{"formula": "a single Pb adatom on Cu(110)", "xc": "transition-state theory on PBEsol with r²SCAN+rVV10's prefactor", "remark": "the same calculation in r2SCAN+rVV10 missed its lab check on barriers", "site-to-site jump frequency per path along the easiest direction at 25 °C [s⁻¹]": 2.8e+08, "site-to-site jump frequency per path along the easiest direction at 100 °C [s⁻¹]": 1.5e+09, "site-to-site jump frequency per path along the easiest direction at 250 °C [s⁻¹]": 9.8e+09, "site-to-site jump frequency per path along the easiest direction at 400 °C [s⁻¹]": 2.8e+10}
{"formula": "adsorbed Mn monomer on compressively strained Al(111) (3%, biaxial)", "xc": "transition-state theory on RPBE with r²SCAN+rVV10's prefactor", "remark": "not checked against measurements; only a scale, as the barrier is under 3 kT", "site-to-site jump frequency per path along the easiest direction at 25 °C [s⁻¹]": 9.1e+11, "site-to-site jump frequency per path along the easiest direction at 100 °C [s⁻¹]": 1.1e+12, "site-to-site jump frequency per path along the easiest direction at 250 °C [s⁻¹]": 1.3e+12, "site-to-site jump frequency per path along the easiest direction at 400 °C [s⁻¹]": 1.5e+12}
{"formula": "a single Pd adatom on Zr(0001)", "xc": "transition-state theory on RPBE with PBEsol's prefactor", "remark": "the same calculation in r2SCAN+rVV10 missed its lab check on barriers; the program warned about an electronic state; the slab's magnetism may be an artefact", "site-to-site jump frequency per path along the easiest direction at 25 °C [s⁻¹]": 4.8e+08, "site-to-site jump frequency per path along the easiest direction at 100 °C [s⁻¹]": 2.7e+09, "site-to-site jump frequency per path along the easiest direction at 250 °C [s⁻¹]": 2e+10, "site-to-site jump frequency per path along the easiest direction at 400 °C [s⁻¹]": 5.9e+10}
{"formula": "adsorbed Mn monomer on compressively strained Ag(111) (1.5%, biaxial)", "xc": "transition-state theory on r²SCAN+rVV10", "remark": "not checked against measurements; only a scale, as the barrier is under 3 kT", "site-to-site jump frequency per path along the easiest direction at 25 °C [s⁻¹]": 2.8e+11, "site-to-site jump frequency per path along the easiest direction at 100 °C [s⁻¹]": 4e+11, "site-to-site jump frequency per path along the easiest direction at 250 °C [s⁻¹]": 5.9e+11, "site-to-site jump frequency per path along the easiest direction at 400 °C [s⁻¹]": 7.3e+11}